angelellite (Fe4As2O11) (space group P-1), neutral V(O) (site 2 of 6), 34 atoms per supercell / HSE (remark: not the ground state) / maximum change in position of a host atom: 0.232 Å
Rh3In4 (space group R-3m), neutral In(i), 28 atoms per supercell / r²SCAN / maximum change in position of a host atom: 3.015 Å
La2ScPt4Ga3 (space group P-4m2), neutral C(i), 30 atoms per supercell / r²SCAN / maximum change in position of a host atom: 0.239 Å
PtBi2 (space group P-3m1), neutral Pt(i), 27 atoms per supercell / GGA-PBEsol / maximum change in position of a host atom: 0.136 Å